DFT results

Within RPBE on rescaled r²SCAN geometries, cleavage along a (111) plane doped with W at Co sites in CoSi2 (cobalt disilicide) (Fm-3m) (fluorite prototype, 2.05 W/nm² or 1 per 4 primitive cells in the plane, uncharged cell, cleavage between planes with d = 1.53 Å, Si outermost on both fracture surfaces) (remark: not checked against measurements) is found to have a change in work of separation per W solute atom vs. the undoped crystal, without surface relaxation of -0.21 eV, a maximum traction under rigid separation (estimated at the r2SCAN peak-traction opening) of 24.7 GPa and a relative change in peak traction compared with the pure crystal, estimated at the r2SCAN peak opening of -1.9 %.